Calculated properties

| Formula | Space group | System | Functional | E$_{strain}$ [meV per atom] | Average in-plane stress (tensile positive) [GPa] |
|---|---|---|---|---|---|
| B20 CoGe | P2$_1$3, cubic | +0.75% biaxial strain in the (111) plane | DFT-r2SCAN | 1.286 | 2.421 |